First-principles data

- HfTa2N3 (space group P-3m1): PET-OMat-S (machine-learned potential) c44 162.3 GPa, Hill-averaged Poisson ratio 0.373, longitudinal sound velocity vl (polycrystalline) 5.199 km/s, isotropic aggregate VS 2.338 km/s, Debye characteristic temperature from elastic data 352.3 K
- Mg2CdZn3O6 (space group P3m1): MACE-MPA-0 (machine-learned potential) c44 29.11 GPa
- InGaSSe (space group R3m): MACE-MPA-0+D3(BJ) (machine-learned potential) c44 8.31 GPa
- tetragonal LiYHf₂O₆ (space group P4/mmm): MACE-MPA-0 (machine-learned potential) c44 41.52 GPa, Hill-averaged Poisson ratio 0.323, longitudinal sound velocity vl (polycrystalline) 6.157 km/s, isotropic aggregate VS 3.147 km/s, Debye characteristic temperature from elastic data 441.4 K
- MnNi2TiO6 (space group R3): PET-OMat-S (machine-learned potential) c44 82.02 GPa, Hill-averaged Poisson ratio 0.290, longitudinal sound velocity vl (polycrystalline) 7.440 km/s, isotropic aggregate VS 4.044 km/s, Debye characteristic temperature from elastic data 621.0 K
- face-centered cubic Pd: PBE c44 65.48 GPa; vs measured: C44 70.77 GPa (single crystal, 220 K)
- trigonal BaCd₂Sb₂ (space group P3̄m1), in the unit cell of BaCd₂As₂: PET-MAD-S 1.6 (machine-learned potential) c44 13.19 GPa, Hill-averaged Poisson ratio 0.384
- trigonal Mg₃SeTe₂ (space group P3m1): PET-MAD-S 1.6 (machine-learned potential) c44 12.53 GPa, Hill-averaged Poisson ratio 0.332, longitudinal sound velocity vl (polycrystalline) 4.014 km/s, isotropic aggregate VS 2.015 km/s, Debye characteristic temperature from elastic data 213.9 K
- trigonal SrNbAsO₆ (space group P312): MACE-MPA-0 (machine-learned potential) c44 31.74 GPa, Hill-averaged Poisson ratio 0.312, longitudinal sound velocity vl (polycrystalline) 5.641 km/s, isotropic aggregate VS 2.950 km/s, Debye characteristic temperature from elastic data 407.0 K
- tetragonal La₂TiScO₆ (space group P4/mmm): SevenNet-0 (machine-learned potential) c44 45.60 GPa
- rock-salt NbC (space group Fm3̄m): PBEsol c44 173.8 GPa, Hill-averaged Poisson ratio 0.227, longitudinal sound velocity vl (polycrystalline) 8.767 km/s, isotropic aggregate VS 5.211 km/s, Debye characteristic temperature from elastic data 772.4 K; vs measured: C44 150 GPa (rock salt, single crystal), Poisson's ratio 0.22 (cubic, 293 K), Debye temperature 761 K (calorimetric, per gram-atom of alloy, low-temperature heat capacity)
- trigonal Ga₂AlP₂As (space group P3m1), in the unit cell of In₂AlP₂As: MACE-MPA-0+D3(BJ) (machine-learned potential) c44 28.72 GPa, Hill-averaged Poisson ratio 0.150, longitudinal sound velocity vl (polycrystalline) 4.846 km/s, isotropic aggregate VS 3.110 km/s, Debye characteristic temperature from elastic data 349.8 K